Simulation summary

BaSrGa<sub>4</sub>Te<sub>8</sub> (C222, no. 21) was studied in PBE0 (remark: doubtful: it includes the strain energy of another functional's geometry), where its mixing energy relative to SrGa<sub>2</sub>Te<sub>4</sub> and BaGa<sub>2</sub>Te<sub>4</sub> in the Cccm structure equals 0.773 meV per atom.